near-interfacial V_O in an amorphous ZrO2/Al2O3 bilayer, both layers amorphous, distance to interface 2 = 0.6 Å, in a-ZrO2, nearest neighbors 1 × Al, 3 × Zr
functional: DFT-r2SCAN
remark: one site in one model; a metastable level in HSE06; the same calculation in HSE06 missed its lab check
thermodynamic charge-state transition energy (+1/0) measured from the valence band top of amorphous ZrO2: 2.82 eV